Computed values

When MgCd3Se4 (space group P-43m) is calculated with PBEsol, the transverse sound velocity vt of the polycrystalline aggregate is 1.738 km s⁻¹ and the θD^el is 192.6 K.
When Pt₂AgAu (space group P2/m) (under biaxial strain of -1% in the (001) plane) is calculated with HSE06, the calculated energy gap is 0.0 eV.
When AuSnSb₂ (space group Cmmm) is calculated with LDA, the average DOS within approximately ±0.2 eV of the Fermi level is 0.448 states/eV per atom and the ⟨vF⟩ is 9.497 10⁵ m/s.
We ran PBEsol on YInCu₂Te₄ (space group P2/m) and found that its lowest Γ-point phonon frequency excluding acoustic modes (imaginary reported as negative) is 26.26 1/cm.
We ran PBEsol on half-Heusler ScPdSb and found that its cell volume per atom is 21 Å³ per atom.
When double perovskite Ba₂CdWO₆ (space group Fm3̄m) is calculated with QSGW, the calculated energy gap is 5.6 eV.
We ran PBEsol on Fe3Al2Sn (space group P-3m1) and found that its transverse sound velocity vt of the polycrystalline aggregate is 3.696 km s⁻¹ and its θD^el is 527.4 K.
When MgZn₃S₂Se₂ (space group R3m) (-1% [0001] uniaxial strain) is calculated with r2SCAN, the strain energy per atom is 0.722 meV/atom and the uniaxial stress (tension positive) is -1.053 GPa.
We ran PBEsol on YInGa₂N₄ (space group I4̄) and found that its lowest Γ-point phonon frequency excluding acoustic modes (imaginary reported as negative) is 148.9 1/cm, its mean clamped-ion dielectric constant is 7.031 and its orientationally averaged refractive index in the long-wavelength limit is 2.652.
When TbRu₂B₂ (space group I4/mmm) is calculated with r2SCAN, the cell volume per atom is 15 Å³ per atom.
When Ti3MnFe2 (space group P4/mmm) is calculated with PBEsol, the compression modulus is 202 GPa.
We ran r2SCAN on Zn₂Mg₂SeTe₃ (space group R3m) and found that its cell volume per atom is 29 Å³ per atom.